First-principles data

In experiments on Al0.25Ga0.75N (alloy, amorphous), the optical gap is 4.1 eV (film, from transmission cutoff near 300 nm, UV-visible transmission). At the HSE06@PBE level, Ga3AlN4 (P-43m) (+3% biaxial strain in the (110) plane) shows a calculated bandgap energy of 3.24 eV.
Experiment gives HfTiO4 (orthorhombic, Pbcn) an optical gap of 3.42 eV (film, as deposited, indirect allowed transition, XPS Hf:Ti 0.48:0.52, optical absorption). According to WC, hafnium titanate (No. 14) (shear strain of +4.5% between the [001] and [010] directions) has a calculated bandgap energy of 2.13 eV.